Simulation summary

SrTiH4 (space group R-3m) | MACE-MPA-0 (machine-learned potential) | Voigt–Reuss–Hill shear modulus 33.04 GPa | isotropic Young's modulus in the Voigt–Reuss–Hill (VRH) scheme 83.27 GPa | elastic stiffness constant C11 95.09 GPa | elastic stiffness constant C12 34.78 GPa | elastic stiffness constant C13 32.79 GPa | elastic stiffness constant C33 135.1 GPa
CoMnNi₆Pt₆ (space group Cm) | MACE-MPA-0 (machine-learned potential) | Voigt–Reuss–Hill shear modulus 82.91 GPa | isotropic Young's modulus in the Voigt–Reuss–Hill (VRH) scheme 220.2 GPa | Poisson's ratio (Hill) 0.328 | longitudinal acoustic velocity (polycrystalline average) 4.743 km s⁻¹ | aggregate shear-wave velocity VS 2.399 km s⁻¹ | Debye temperature from elastic constants 336.5 K
AuCs₂CuTe₂ (space group C2/m) | PBEsol | Voigt–Reuss–Hill shear modulus 4.58 GPa | isotropic Young's modulus in the Voigt–Reuss–Hill (VRH) scheme 12.25 GPa | Poisson's ratio (Hill) 0.339 | longitudinal acoustic velocity (polycrystalline average) 1.904 km s⁻¹ | aggregate shear-wave velocity VS 0.941 km s⁻¹
MgGa2SnN4 (space group Pmm2) | PET-OMAD-S (machine-learned potential) | Voigt–Reuss–Hill shear modulus 74.52 GPa | isotropic Young's modulus in the Voigt–Reuss–Hill (VRH) scheme 190.9 GPa | Poisson's ratio (Hill) 0.281 | longitudinal acoustic velocity (polycrystalline average) 6.640 km s⁻¹ | aggregate shear-wave velocity VS 3.666 km s⁻¹ | Debye temperature from elastic constants 521.7 K
GeO₈Sr₄Ti (space group Cmmm) | rigid-ion Morse (force field) | Voigt–Reuss–Hill shear modulus 59.93 GPa | isotropic Young's modulus in the Voigt–Reuss–Hill (VRH) scheme 154.9 GPa | Poisson's ratio (Hill) 0.292 | longitudinal acoustic velocity (polycrystalline average) 6.224 km s⁻¹ | aggregate shear-wave velocity VS 3.372 km s⁻¹ | Debye temperature from elastic constants 470.7 K
HgMgSeTe (space group Pmn2₁) | SevenNet-l3i5 (machine-learned potential) | Voigt–Reuss–Hill shear modulus 13.34 GPa | isotropic Young's modulus in the Voigt–Reuss–Hill (VRH) scheme 35.70 GPa | Poisson's ratio (Hill) 0.338 | longitudinal acoustic velocity (polycrystalline average) 3.120 km s⁻¹ | aggregate shear-wave velocity VS 1.545 km s⁻¹ | Debye temperature from elastic constants 162.6 K
Cs₂O₂Pd (space group Immm) | r2SCAN | Voigt–Reuss–Hill shear modulus 24.27 GPa | isotropic Young's modulus in the Voigt–Reuss–Hill (VRH) scheme 63.80 GPa | Poisson's ratio (Hill) 0.315 | longitudinal acoustic velocity (polycrystalline average) 3.697 km s⁻¹ | aggregate shear-wave velocity VS 1.923 km s⁻¹
Cl₆In₂KY (space group R3) | MACE-MPA-0 (machine-learned potential) | Voigt–Reuss–Hill shear modulus 3.16 GPa | isotropic Young's modulus in the Voigt–Reuss–Hill (VRH) scheme 8.70 GPa | elastic stiffness constant C11 19.42 GPa | elastic stiffness constant C12 15.12 GPa | elastic stiffness constant C13 7.64 GPa | elastic stiffness constant C33 12.99 GPa
PbHg4S3Se2 (space group I4mm) | PET-OMAD-S (machine-learned potential) | Voigt–Reuss–Hill shear modulus 21.59 GPa | isotropic Young's modulus in the Voigt–Reuss–Hill (VRH) scheme 58.03 GPa | elastic stiffness constant C11 84.35 GPa | elastic stiffness constant C12 48.66 GPa | elastic stiffness constant C13 44.07 GPa | elastic stiffness constant C33 121.4 GPa
CdCr₂Te₄ (space group Fd3̄m) | MACE-MPA-0 (machine-learned potential) | Voigt–Reuss–Hill shear modulus 18.39 GPa | isotropic Young's modulus in the Voigt–Reuss–Hill (VRH) scheme 49.28 GPa | elastic stiffness constant C11 67.70 GPa | elastic stiffness constant C12 43.18 GPa | elastic stiffness constant C44 24.13 GPa | Poisson's ratio (Hill) 0.340
cadmium niobate (space group C2/m) | MACE-MPA-0 (machine-learned potential) | Voigt–Reuss–Hill shear modulus 15.29 GPa | isotropic Young's modulus in the Voigt–Reuss–Hill (VRH) scheme 42.78 GPa | Poisson's ratio (Hill) 0.399 | longitudinal acoustic velocity (polycrystalline average) 4.343 km s⁻¹ | aggregate shear-wave velocity VS 1.780 km s⁻¹ | Debye temperature from elastic constants 236.3 K
Ge₃Mo₄Ti (space group I4/mmm), lattice parameters set to TiRu₄Ge₃ values | PET-OMat-S (machine-learned potential) | Voigt–Reuss–Hill shear modulus 72.85 GPa | isotropic Young's modulus in the Voigt–Reuss–Hill (VRH) scheme 200.1 GPa | elastic stiffness constant C11 407.8 GPa | elastic stiffness constant C12 136.5 GPa | elastic stiffness constant C13 243.6 GPa | elastic stiffness constant C33 306.4 GPa